Simulation summary

r2SCAN+D4 run on Bi2O2Te (P-3m1) finished: magnetic moment = 0.00 μB per atom
r2SCAN+U run on Sc2V7O10 (P1) finished: magnetic moment = 0.00 μB per atom
r2SCAN+U run on LiLaTi2O6 (Pmc21) finished: volume = 11.8 Å³ per atom
DFT (r2SCAN) run on K3W4O12 (P4/mmm) finished: magnetic moment = 0.00 μB per atom
HSEsol run on CsNa2Zn3Sb3 (P-62m) finished: theoretical least direct gap = 1.21 eV, density = 4.51 g/cm³, energy above competing phases = 72 meV/atom
r2SCAN+rVV10 run on Cu3PtTe2I3 (P3m1) finished: density = 7.07 g/cm³, energy above competing phases = 18 meV/atom, cohesive energy = 3.35 eV/atom
RPBE against the same structure run on NaInF4 (I41/amd), compare: structure finished: energy in RPBE above the lower structure in its try's report = 90 meV per atom
DFT-LDA run on AcPtAl (P4/nmm), compare: elements finished: volume in LDA = 22.29 Å³ per atom, formation energy in LDA = -0.959 eV per atom